Computed values

BaTaSe3 (space group P63/mmc, #194) | r²SCAN+rVV10 | shear modulus 13 GPa | Young's modulus (Y) 37 GPa
Hg4In5Te (space group C2/m, #12) | r²SCAN | V/N 27.8 Å3/atom
Na3WN3 (space group Cc) | HSE06+D3 | calculated Eg 3.00 eV
MgBe2P2 (space group P-3m1, #164) | TASK | calculated Eg 1.87 eV
Ba2AgInO4 (space group P4/mbm, #127) | r²SCAN | magnetic moment per atom 0.00 μ_B/atom
Fe17O18 (space group P-1) | r²SCAN+U | site magnetic moment (max.) 3.91 Bohr magnetons | μ0M 0.00 T | energetic preference for ferromagnetism over the lowest-lying alternative ordering -46 meV per magnetic atom
Zr2MoIn (space group Fm-3m), spin-orbit: if heavy | phonons alone in r²SCAN, at 300 K | intrinsic (phonon-limited) resistivity ρ at 300 K 35.39 uOhm cm | electron mean free path λ at 300 K (r2SCAN, with any SOC correction) 5.1 nm
Sc4NS3 (space group Cmmm, #65), spin-orbit: if heavy | anisotropic Eliashberg theory in r²SCAN | anisotropic Migdal–Eliashberg critical temperature Tc (r²SCAN, SOC-corrected where applicable) 0.3 K
Er2GaTe (space group Cmcm, #63) | r²SCAN (remark: 4f levels left out) | calculated Eg 0.00 eV
BaTa4O6 (space group P4/mmm, #123) | Boltzmann equation in the hybrid HSE06 (remark: without scattering by electrons; metallic, and in good metals electrons carry most of the heat; the lattice part leaves out scattering by electrons, so may be too high) | highest-to-lowest directional ratio of lattice thermal conductivity κl at 300 K obtained by solving the BTE with HSE06 2.17 | phonon thermal conductivity κph in the direction where it is lowest, from the Boltzmann equation with HSE06 at 300 K 7.62 W/m-K | κl,avg (HSE06, T = 300 K) 13.55 W/m-K
Sc5SiTe4 (space group R-3m, #166) | r²SCAN+rVV10 | formation energy from the elements -1.27 eV per atom
CdSe (space group P6222), (10-12) surface | r²SCAN+rVV10 | surface energy 0.42 J/m²